DFT results

At the r²SCAN+rVV10 level, C9H11AlO2S (P-1, #2) shows a shortest H–C bond length of 1.08 Å, a shortest C–O bond length of 1.26 Å, a C–C nearest-neighbor distance of 1.39 Å, a shortest C–S bond length of 1.76 Å and a shortest Al–O bond length of 1.83 Å.

According to DFT (r2SCAN), GdYbAg2 intermetallic (Fm-3m, #225) has a shortest Gd–Ag bond length of 3.15 Å and a shortest Yb–Ag bond length of 3.15 Å.